DFT results

| crystal | space group | system | theory | result |
|---|---|---|---|---|
| Co3MoN4 | P-43m | double counting: fixed, bands: r2scan, kelvin: 600 | r2SCAN+DMFT at 600 K with no U on the anions and a fixed double counting, paramagnetic | paramagnetic DMFT band gap 0.0 eV; largest long-lived local moment of the paramagnet along a single axis from dynamical mean-field theory 0.49 μB; maximum DMFT instantaneous local moment √⟨m_z²⟩ 1.70 μB |
| Li4HgNiO3 | P4/mmm, #123 | double counting: following, bands: pbesol, kelvin: 600 | PBEsol+DMFT at 600 K, paramagnetic | paramagnetic DMFT band gap 0.0 eV; m*/m_DFT from DMFT 1.14; DMFT Sommerfeld coefficient Cel/T per formula unit 1.8 mJ/(mol K²); largest long-lived local moment of the paramagnet along a single axis from dynamical mean-field theory 0.07 μB; maximum DMFT instantaneous local moment √⟨m_z²⟩ 0.98 μB |
| Co2FeNb3Te6 | P31m | double counting: fixed, bands: r2scan, kelvin: 600 | r2SCAN+DMFT at 600 K with a fixed double counting, paramagnetic | paramagnetic DMFT band gap 0.0 eV; largest long-lived local moment of the paramagnet along a single axis from dynamical mean-field theory 0.59 μB; maximum DMFT instantaneous local moment √⟨m_z²⟩ 1.78 μB |
| Ni2Pd11Sb2 | C2/m, #12 | double counting: fixed, bands: r2scan, kelvin: 600 | r2SCAN+DMFT at 600 K with a fixed double counting, paramagnetic | paramagnetic DMFT band gap 0.0 eV; largest long-lived local moment of the paramagnet along a single axis from dynamical mean-field theory 0.75 μB; maximum DMFT instantaneous local moment √⟨m_z²⟩ 1.03 μB |
| Sr3Fe2CoZn3As6 | Pmmn | double counting: fixed, bands: r2scan, kelvin: 600 | r2SCAN+DMFT at 600 K with a fixed double counting, paramagnetic | paramagnetic DMFT band gap 0.0 eV; largest long-lived local moment of the paramagnet along a single axis from dynamical mean-field theory 0.82 μB; maximum DMFT instantaneous local moment √⟨m_z²⟩ 2.08 μB |
| Sr2Fe2Rh3B4 | Fmmm | double counting: fixed, bands: r2scan, kelvin: 600 | r2SCAN+DMFT at 600 K with a fixed double counting, paramagnetic | paramagnetic DMFT band gap 0.0 eV; m*/m_DFT from DMFT 1.34; DMFT Sommerfeld coefficient Cel/T per formula unit 16.8 mJ/(mol K²); largest long-lived local moment of the paramagnet along a single axis from dynamical mean-field theory 0.35 μB; maximum DMFT instantaneous local moment √⟨m_z²⟩ 1.71 μB |
| TiCr2AlC2 | P63/mmc | double counting: fixed, bands: r2scan, kelvin: 600 | r2SCAN+DMFT at 600 K with a fixed double counting, paramagnetic | paramagnetic DMFT band gap 0.0 eV; largest long-lived local moment of the paramagnet along a single axis from dynamical mean-field theory 0.60 μB; maximum DMFT instantaneous local moment √⟨m_z²⟩ 2.02 μB |
| CoRh3Bi8 | P1, #1 | double counting: fixed, bands: r2scan, kelvin: 600 | r2SCAN+DMFT at 600 K with a fixed double counting, paramagnetic | paramagnetic DMFT band gap 0.0 eV; m*/m_DFT from DMFT 1.11; DMFT Sommerfeld coefficient Cel/T per formula unit 7.3 mJ/(mol K²); largest long-lived local moment of the paramagnet along a single axis from dynamical mean-field theory 0.07 μB; maximum DMFT instantaneous local moment √⟨m_z²⟩ 1.36 μB |
| Hf2VMn3 | P63/mmc, #194 | double counting: fixed, bands: pbesol, kelvin: 600 | PBEsol+DMFT at 600 K with a fixed double counting, paramagnetic | paramagnetic DMFT band gap 0.0 eV; m*/m_DFT from DMFT 1.90; DMFT Sommerfeld coefficient Cel/T per formula unit 37.9 mJ/(mol K²); largest long-lived local moment of the paramagnet along a single axis from dynamical mean-field theory 0.90 μB; maximum DMFT instantaneous local moment √⟨m_z²⟩ 2.28 μB |
| CoTi2Se4 | C2/m, #12 | j: 0.5, double counting: fixed, bands: r2scan, kelvin: 600 | r2SCAN+DMFT at 600 K with J = 0.5 eV and a fixed double counting, paramagnetic | paramagnetic DMFT band gap 0.0 eV; largest long-lived local moment of the paramagnet along a single axis from dynamical mean-field theory 0.74 μB; maximum DMFT instantaneous local moment √⟨m_z²⟩ 1.51 μB |
| Fe2RuPd | Fm-3m, #225 | double counting: fixed, bands: r2scan, kelvin: 600 | r2SCAN+DMFT at 600 K with a fixed double counting, paramagnetic | paramagnetic DMFT band gap 0.0 eV; largest long-lived local moment of the paramagnet along a single axis from dynamical mean-field theory 2.57 μB; maximum DMFT instantaneous local moment √⟨m_z²⟩ 2.81 μB |
| Rh5V3O16 | Cmmm | double counting: following, bands: pbesol, kelvin: 600 | PBEsol+DMFT at 600 K, paramagnetic | paramagnetic DMFT band gap 0.0 eV; largest long-lived local moment of the paramagnet along a single axis from dynamical mean-field theory 0.25 μB; maximum DMFT instantaneous local moment √⟨m_z²⟩ 1.37 μB |
| Ni2CoS6 | P-3, #147 | double counting: fixed, bands: r2scan, kelvin: 600 | r2SCAN+DMFT at 600 K with a fixed double counting, paramagnetic | paramagnetic DMFT band gap 0.0 eV; largest long-lived local moment of the paramagnet along a single axis from dynamical mean-field theory 0.66 μB; maximum DMFT instantaneous local moment √⟨m_z²⟩ 1.45 μB |
| CrCoP | P-62m | double counting: fixed, bands: r2scan, kelvin: 600 | r2SCAN+DMFT at 600 K with a fixed double counting, paramagnetic | paramagnetic DMFT band gap 0.0 eV; DMFT persistent local moment 1.39 μB; instantaneous local moment (DFT+DMFT) 2.4 μB |
| Nb5Fe2Al13 | I4/m, #87 | double counting: fixed, bands: r2scan, kelvin: 600 | r2SCAN+DMFT at 600 K with a fixed double counting, paramagnetic | paramagnetic DMFT band gap 0.0 eV; largest long-lived local moment of the paramagnet along a single axis from dynamical mean-field theory 1.70 μB; maximum DMFT instantaneous local moment √⟨m_z²⟩ 2.25 μB |
| CoPd6PtSi4 | P-62m, #189 | double counting: fixed, bands: pbesol, kelvin: 600 | PBEsol+DMFT at 600 K with a fixed double counting, paramagnetic | paramagnetic DMFT band gap 0.0 eV; m*/m_DFT from DMFT 2.62; DMFT Sommerfeld coefficient Cel/T per formula unit 64.8 mJ/(mol K²); largest long-lived local moment of the paramagnet along a single axis from dynamical mean-field theory 1.09 μB; maximum DMFT instantaneous local moment √⟨m_z²⟩ 1.63 μB |
| Li2CoPt6Ga3 | I4/mmm | double counting: fixed, bands: r2scan, kelvin: 600 | r2SCAN+DMFT at 600 K with a fixed double counting, paramagnetic | paramagnetic DMFT band gap 0.0 eV; largest long-lived local moment of the paramagnet along a single axis from dynamical mean-field theory 1.39 μB; maximum DMFT instantaneous local moment √⟨m_z²⟩ 1.76 μB |
| Ni3Pd2Cu | P4/mmm, #123 | double counting: fixed, bands: pbesol, kelvin: 600 | PBEsol+DMFT at 600 K with a fixed double counting, paramagnetic | paramagnetic DMFT band gap 0.0 eV; m*/m_DFT from DMFT 2.16; DMFT Sommerfeld coefficient Cel/T per formula unit 87.7 mJ/(mol K²); largest long-lived local moment of the paramagnet along a single axis from dynamical mean-field theory 0.42 μB; maximum DMFT instantaneous local moment √⟨m_z²⟩ 1.06 μB |
| MgNiTi4N6 | C2/m | double counting: fixed, bands: pbesol, kelvin: 600 | PBEsol+DMFT at 600 K with a fixed double counting, paramagnetic | paramagnetic DMFT band gap 0.0 eV; m*/m_DFT from DMFT 2.95; DMFT Sommerfeld coefficient Cel/T per formula unit 45.8 mJ/(mol K²); largest long-lived local moment of the paramagnet along a single axis from dynamical mean-field theory 0.60 μB; maximum DMFT instantaneous local moment √⟨m_z²⟩ 1.38 μB |
| CrTiN | P4/nmm, #129 | double counting: fixed, bands: r2scan, kelvin: 600 | r2SCAN+DMFT at 600 K with a fixed double counting, paramagnetic | paramagnetic DMFT band gap 0.0 eV; m*/m_DFT from DMFT 1.27; DMFT Sommerfeld coefficient Cel/T per formula unit 6.8 mJ/(mol K²); largest long-lived local moment of the paramagnet along a single axis from dynamical mean-field theory 0.26 μB; maximum DMFT instantaneous local moment √⟨m_z²⟩ 1.94 μB |
| Sr7Ni2Pd15 | P-3m1, #164 | double counting: following, bands: r2scan, kelvin: 600 | r2SCAN+DMFT at 600 K, paramagnetic | paramagnetic DMFT band gap 0.0 eV; largest long-lived local moment of the paramagnet along a single axis from dynamical mean-field theory 0.91 μB; maximum DMFT instantaneous local moment √⟨m_z²⟩ 1.08 μB |
| SrLaNi8B2 | P6/mmm, #191 | - | PBEsol+DMFT at 600 K with a fixed double counting, paramagnetic | paramagnetic DMFT band gap 0.0 eV; m*/m_DFT from DMFT 1.40; DMFT Sommerfeld coefficient Cel/T per formula unit 13.8 mJ/(mol K²); maximum DMFT instantaneous local moment √⟨m_z²⟩ 1.01 μB; largest long-lived local moment of the paramagnet along a single axis from dynamical mean-field theory 0.10 μB |
| TiFeZn2 | F-43m | double counting: fixed, bands: r2scan, kelvin: 600 | r2SCAN+DMFT at 600 K with a fixed double counting, paramagnetic | paramagnetic DMFT band gap 0.0 eV; largest long-lived local moment of the paramagnet along a single axis from dynamical mean-field theory 1.07 μB; maximum DMFT instantaneous local moment √⟨m_z²⟩ 1.89 μB |
| NbMnP | Pnma, #62 | j: 0.38, double counting: fixed, bands: r2scan, kelvin: 600 | r2SCAN+DMFT at 600 K with J = 0.38 eV and a fixed double counting, paramagnetic | paramagnetic DMFT band gap 0.0 eV; largest long-lived local moment of the paramagnet along a single axis from dynamical mean-field theory 0.58 μB; maximum DMFT instantaneous local moment √⟨m_z²⟩ 1.81 μB |